When the reaction GeClI2(g) → GeI2(g) + Cl(g) is calculated with CCSD(T)//ωB97X-D3(BJ) (remark: not checked against measurements), the ΔE_diss(0 K) is 2.16 eV.

When an O vacancy holding one H (charge 0; as H on metal; the missing O was bonded to 2 In and 2 Zn; nearest metals Zn at 2.0 Å, In at 2.1 Å, In at 2.4 Å, Zn at 3.0 Å and Zn at 3.1 Å) in amorphous In-Zn-O with In:Zn = 1:3 is calculated with HSE (remark: not checked against measurements; a learned potential made the glass), the energy of charge state q minus the mean energy of states q−1 and q+1 (q is never stable when positive) is 1.30 eV.

When the H-transfer step from adsorbed CH2C to the Ir(211) surface, CH2C* → CHC* + H* is calculated with rev-vdW-DF2 (remark: this method missed its lab check), the activation energy from the adsorbed reactant is 0.27 eV.

When Nb(NH2)⁺ formation via neutral loss of NH2 from Nb(NH2)2⁺ in the gas phase is calculated with ωB97M-V//ωB97X-D3(BJ) (remark: not checked against measurements), the reaction energy for dissociation at 0 K is 4.12 eV.

When a polar o-phase (Pca21) Hf0.5Zr0.5O2 (110) film with 5 layers of metal ions and vacuum on both sides (polar axis c, Hf and Zr in alternate planes, bare) is calculated with LDA on r2SCAN+rVV10 geometries (remark: not checked against measurements), the surface energy (mean of both faces) is 1.94 J/m^2, the excess energy over the monoclinic bulk crystal (space group P21/c) is 937.4 meV per cation, the bulk energy of the parent phase with respect to monoclinic P21/c bulk is 43.9 meV per cation and the magnitude of the vacuum potential step across the slab is 0.26 eV.

When LaRh3B2 [P6/mmm, No. 191] (r2SCAN structure) is calculated with GGA-PBEsol, the average Fermi velocity is 5.54 ×10⁵ m/s.

We ran r2SCAN+rVV10 on a zb-Al0.75Sc0.25N supercell whose cation sublattice is 8.33% zinc and whose anion sublattice is 8.33% oxygen (stress-free, one quasi-random Al32Sc12Zn4N44O4 cell) and found that its CN_eff(Al) is 4.0, its average bond length of Al is 1.903 angstrom, its CN_eff(Sc) is 4.0, its average bond length of Sc is 2.054 angstrom, its CN_eff(Zn) is 3.7 and its average bond length of Zn is 2.012 angstrom.

When an adsorbed hydrogen atom on a ruthenium (0001) surface already bearing 1.9 acetylacetonate groups per square nanometer (1.59 nm² cell, acac: acetylacetonate) is calculated with rev-vdW-DF2, the total net Bader charge summed over the adsorbate atoms is -0.27 e, the adsorption-induced work function change is 0.02 eV and the top harmonic vibrational frequency of the adsorbed species is 1115 cm^-1.

When the etch step (*Ge)2GeCl2 → the surface without it + GeCl2(g) (GeCl2 leaving; once the site has reacted with 1 HCl) on (111) surface of germanium with one Cl atop every top-layer Ge atom (1.25 nm² cell) is calculated with HSE06-D3(BJ)//r2SCAN+rVV10 (remark: r2SCAN+rVV10 missed its lab check on desorption; includes the strain of a crowded layer; its electronic state is in doubt), the ΔE_rxn including desorption of the products is 1.58 eV and the desorption energy of the gaseous reaction product is 0.67 eV.

When the perovskite modification of NdScO3 (stress-free, space group Pnma, pseudocubic axes a ≤ b ≤ c, single domain at 0 K and fixed strain) is calculated with r2SCAN+rVV10 with its own Born charges and ε∞, the static dielectric tensor component ε_aa is 23.3, the b-axis static k value is 23.2 and the static relative permittivity along the c axis is 23.2.

When the fcc Al(111) / Si-terminated fluorite NiSi2(111) junction (listed from the bottom up, matched at 13:7 surface cells, strained by up to 0.5%, each crystal's close-packed rows turned from the last one's by 5°) is calculated with GGA-PBEsol (remark: the same calculation in r2SCAN missed its lab check; an idealized interface), the work of adhesion between the lower Al and the upper NiSi2 is 1.67 J/m^2.

When Ti(NH2)(HI)I2 on the mixed nitrogen/titanium-terminated TiN (100) surface is calculated with optB88-vdW//rev-vdW-DF2 (remark: the same calculation in rev-vdW-DF2 missed its lab check; a bond is so stretched that an adsorbate may be little more than its pieces; some starts fell apart, so it may be short-lived), the formation energy ΔE_f with respect to solid titanium and gaseous HI, NH3 and H2 is -6.15 eV.

We ran HSE on an O vacancy near the interface of HfO2/SiO2 on the (001) surface of Si (0.5 Å into the amorphous SiO2 from interface 2, the first interface of SiO2 with HfO2, at a site bonded to 2 Hf + 1 Si) (remark: one site in one model) and found that its total spin moment in charge state +1 is 1 μB, its shortest interatomic distance across the vacant site, Si-Hf, for charge state q = +1 is 3.08 angstrom and its largest atomic Hirshfeld spin population, on Si, charge state +1 is 0.46 μB.

When gaseous MoCp(CO)2 (name: dicarbonyl(cyclopentadienyl)molybdenum) is calculated with PBE0-D3(BJ)//ωB97X-D3(BJ) (remark: not checked against measurements), the E(neutral) − E(anion) with both at the neutral equilibrium geometry is 1.34 eV, the electron affinity E(optimized neutral) − E(optimized anion) is 1.58 eV and the anion vertical detachment energy is 1.87 eV.

When an O atom (bonded to 3 In and 1 Zn; to 2 In and 1 Zn without the defect; 3.00 Å from the defect) at interstitial H (charge -1; as a hydroxyl; nearest metals In at 2.4 Å, In at 2.7 Å, In at 2.7 Å, In at 2.7 Å and In at 2.8 Å) in amorphous In-Zn-O with In:Zn = 5:1 is calculated with r²SCAN (remark: not checked against measurements; a learned potential made the glass; it may ionize in a larger cell; metals trap two of the electrons, and in HSE06 such forms are almost never as stable as charge +1; without the cell's charged background, about 0.2 eV higher per unit of positive charge; with the core hole its sign may differ), the initial-state O 1s core-level binding energy shift relative to the O average in the defect-free film is -0.03 eV and the initial-state O 1s core-level binding energy shift relative to the same atom in the defect-free structure is 0.63 eV.

We ran HSE on the point defect Sr_In in ZnInGaO4 (indium gallium zinc oxide) [R3m, No. 160] (with the pure elements as reservoirs) (remark: a lower state may be missing; not checked against measurements) and found that its formation energy (E_F = E_g/2) is -0.53 eV, its lowest-formation-energy charge state at midgap is -1 e and its E_form at the VBM (q = -1) is 0.99 eV.